1. I4/mmm TiGa3(001) on P4/nmm WO3(001): r²SCAN+rVV10 (remark: this method failed a lab check: work of separation) work of separation 1.72 J/m²
2. Li2S(110) (Fm-3m)/La2O3(110) (Ia-3) interface: r²SCAN+rVV10 work of separation 1.18 J/m², shortest distance across 1.89 Å, interface dipole 2.20 eV